Computed values

compound; symmetry; functional; D(E) averaged from about 0.4 eV below to about 0.4 eV above E_F [states/eV per atom]
Nb2VBi; P4/mmm; WC; 0.779
Pd4SiGe; Imma; DFT-HSE06; 0.138